CsRbAl₂As₂O₇ (Imm2, #44) was studied in DFT (PBEsol), where its energy of mixing from Cs2Al2As2O7 and Rb2Al2As2O7 in the Imm2 structure equals -0.539 meV/atom.